Q: What does PET-MAD-S 1.6 (machine-learned potential) give for Al$_{8}$NP$_{7}$ (P$\bar{4}$m2) (pressure: 1.5 GPa)?
A: The volume is 18.6 Å³/atom.

Task: estimate the PBEsol result for Cd$_{4}$BeTe$_{5}$ (Imm2) (remark: without LO-TO splitting).
Answer: highest-frequency Γ mode without LO–TO splitting 440 cm^-1

Task: estimate the PET-OMat-S (machine-learned potential) result for GaAl2BN4 (I-4) (at 2 GPa).
Answer: average κ$_{L}$ at 300 K 59.51 W m-1 K-1, lattice thermal conductivity perpendicular to the c axis at 300 K 63.79 W m-1 K-1, c-axis κ$_{lat}$ at 300 K 50.94 W m-1 K-1 and average κ$_{L}$ at 300 K (isotopically pure) 63.05 W m-1 K-1

Q: What does EV93 give for FrCsBr$_{2}$Cl$_{2}$ (P$\bar{1}$)?
A: The calculated bandgap is 2.72 eV.